- Li7RuBi (P3m1): GGA-PBEsol net magnetization 0.0 μB/atom
- CsTlP2S6 (Pmmn, #59): r²SCAN net magnetization 0.0 μB/atom
- AlPSeS3 (P-4, #81): HSE06+D3 net magnetization 0.0 μB/atom
- GdCuGe24Si32P5H (P1): r²SCAN (remark: the magnetic order is undecided) net magnetization 0.1 μB/atom
- Ir6GaSn2B3 (P-62m, #189): r²SCAN net magnetization 0.0 μB/atom
- Cu4Mg3WO8 (R-3m, #166): HSE net magnetization 0.0 μB/atom
- CdSnP2 (R3m): r2SCAN+rVV10 net magnetization 0.0 μB/atom
- Mn2GeO4 (Pnma): r2SCAN+U net magnetization 0.0 μB/atom
- Ni4Zn2AlGe (Pmmm, #47): r²SCAN net magnetization 0.0 μB/atom
- ScIn2Te4 (Cmmm): r²SCAN net magnetization 0.0 μB/atom
- hafnium mononitride (P6_3/mmc, #194): r2SCAN+rVV10 net magnetization 0.0 μB/atom
- BaHgS2 (Pmc21): r2SCAN+rVV10 net magnetization 0.0 μB/atom
- hafnium ditelluride (P6_3mc, #186): r2SCAN+D4 net magnetization 0.0 μB/atom
- AlWO4 (P-421m): r2SCAN+U net magnetization 0.0 μB/atom
- Cu5Mo4O12 (C2/m): r²SCAN (remark: the magnetic order is undecided) net magnetization 0.1 μB/atom
- MnTiO4 (P2_12_12, #18): r2SCAN+U net magnetization 0.0 μB/atom
- ZnInAlSnN4 (Pc, #7): r2SCAN+rVV10 net magnetization 0.0 μB/atom
- Zn16ReP7N24 (P1, #1): r2SCANh (remark: the magnetic order is undecided) net magnetization 0.0 μB/atom
- ThPt5 (F-43m, #216): r²SCAN net magnetization 0.0 μB/atom
- barium titanium selenide (Pnma, #62): r2SCAN+rVV10 net magnetization 0.0 μB/atom
- Cs2PtGe2 (P-1, #2): r2SCAN+rVV10 net magnetization 0.0 μB/atom
- La6Ge6V5S22 (P-1, #2): r2SCAN+rVV10 net magnetization 0.0 μB/atom
- LaSb3Se6 (P2_1/m, #11): r2SCAN+rVV10 net magnetization 0.0 μB/atom
- ThCoH2 (Cmcm): r²SCAN net magnetization 0.3 μB/atom
- VSiO3 (R-3, #148): r2SCAN+U net magnetization 0.0 μB/atom
- Zn2VN3 (Cmc2_1, #36): r²SCAN net magnetization 0.0 μB/atom
- Na12Mg2In8Ge2Se5S19 (Pm): r²SCAN net magnetization 0.0 μB/atom
- Tl4Cu11Sn3O18 (C2/m, #12): r2SCAN+U+rVV10 (remark: the magnetic order is undecided) net magnetization 0.1 μB/atom
- Er2AgO4 (Cmce, #64): r²SCAN (remark: 4f moments left out) net magnetization 0.0 μB/atom
- Cs3K3Ge4O (P6_3mc, #186): HSE net magnetization 0.0 μB/atom
- Cs2AcF5 (Pnma, #62): r²SCAN net magnetization 0.0 μB/atom
- NaTaW2MoO12 (C2/c): HSE net magnetization 0.0 μB/atom